Simulation summary

According to DFT-LDA, monoclinic C30H18 (P2_1/c) (under 2 GPa) has a hole effective mass (harmonic mean over directions) of 1.064 m_e.
At the GGA-PBEsol level, monoclinic K3BAs2 (C2/c) shows a hole effective mass (harmonic mean over directions) of 0.948 m_e.
According to LDA (VWN), wurtzite ZnTe (P6_3mc) has a hole effective mass (harmonic mean over directions) of 0.189 m_e. In the lab, ZnTe (phase not stated) shows a hole mass of 0.6 m_e (weighted average).
According to vdW-DF-cx, triclinic C4H4Cl2 (P-1) (under 6 GPa) (remark: doubtful) has a hole effective mass (harmonic mean over directions) of 1.815 m_e.
According to DFT-LDA, monoclinic Ga4Al3As7 (C2) (C2 configuration, 62% heteroatomic pairs) has a hole effective mass (harmonic mean over directions) of 0.150 m_e.
According to PBEsol+D3, monoclinic SOCl2 (P2_1/m) has a hole effective mass (harmonic mean over directions) of 2.744 m_e.
At the r²SCAN level, monoclinic LiC2S2 (C2/m) shows a hole effective mass (harmonic mean over directions) of 0.820 m_e.
According to GGA-PBEsol, orthorhombic BaCaZr2O6 (Amm2) (keeping the BaCaTi2O6 lattice) (remark: doubtful) has a hole effective mass (harmonic mean over directions) of 0.723 m_e.
At the r2SCAN+rVV10 level, tetragonal Cu2MoTe4 (I-42m) shows a hole effective mass (harmonic mean over directions) of 0.430 m_e, an arithmetic mean of the Voigt and Reuss shear moduli of 17.53 GPa, an E_VRH of 42.77 GPa, an elastic constant C11 of 71.38 GPa and an elastic constant C12 of 15.65 GPa.
At the MS-B86bl level, monoclinic Au3PTe2S2 (Pc) shows a hole effective mass (harmonic mean over directions) of 0.756 m_e.
According to DFT-LDA, rhombohedral Cs2InBiI6 (R3) (remark: doubtful) has a hole effective mass (harmonic mean over directions) of 0.041 m_e.
According to HSE, tetragonal Tl2SeCl4Br2 (I4/mmm) (+3% (001) biaxial strain) (remark: doubtful: two programs disagree under PBEsol) has a hole effective mass (harmonic mean over directions) of 1.463 m_e.
At the TM level, FrKLuAgCl6 (F-43m) shows a hole effective mass (harmonic mean over directions) of 0.889 m_e and a median optical excitation energy of 8.882 eV.
According to TASK, orthorhombic CaMgLa2O5 (Immm) has a hole effective mass (harmonic mean over directions) of 1.350 m_e.
According to rVV10, monoclinic C10H4Br2N4S4 (P2_1/c) (under 1 GPa) has a hole effective mass (harmonic mean over directions) of 1.103 m_e.
According to r2SCAN+rVV10, CaNiCl6 (R-3) (remark: doubtful) has a hole effective mass (harmonic mean over directions) of 5.486 m_e.
According to TASK, monoclinic Mg2Cd5S5Se2 (Cm) has a hole effective mass (harmonic mean over directions) of 0.617 m_e and a median optical excitation energy of 7.677 eV.
At the WC level, triclinic MgCd3ZnS3Se2 (P1) (P1 configuration, 47% heteroatomic pairs) shows a hole effective mass (harmonic mean over directions) of 0.354 m_e.
At the r²SCAN level, monoclinic Cd4Se3Te (Cm) (+1.2% (100) biaxial strain) shows a hole effective mass (harmonic mean over directions) of 0.260 m_e, an E_strain of 1.830 meV atom⁻¹ and an average in-plane stress (σxx + σyy)/2 (tensile > 0) of 0.931 GPa.
According to r²SCAN, rhombohedral AuRhO2 (R-3m) (strained +3.6% in shear between [1-100] and [0001]) (remark: doubtful) has a hole effective mass (harmonic mean over directions) of 2.102 m_e.
At the SCAN level, KFeSe2 (C2/c) shows a hole effective mass (harmonic mean over directions) of 0.959 m_e and a maximum site-projected spin moment of 3.212 Bohr magnetons. As measured, KFeSe2 (C2/c) has an ordered moment of 3 μB (for Fe, moment perpendicular to chain).
According to HISS, monoclinic Ba2MnP2O8 (C2/m) (+1.6% (001) biaxial strain) (remark: doubtful) has a hole effective mass (harmonic mean over directions) of 1.706 m_e.
According to r²SCAN, cubic K3SeF (Pm-3m) (keeping the K3TeF lattice) has a hole effective mass (harmonic mean over directions) of 1.012 m_e, an arithmetic mean of the Voigt and Reuss shear moduli of 12.92 GPa, an E_VRH of 30.76 GPa, an elastic constant C11 of 40.03 GPa and an elastic constant C12 of 4.87 GPa.
According to mBJ, cubic NaSrHfNbO6 (F-43m) (remark: doubtful) has a hole effective mass (harmonic mean over directions) of 1.732 m_e.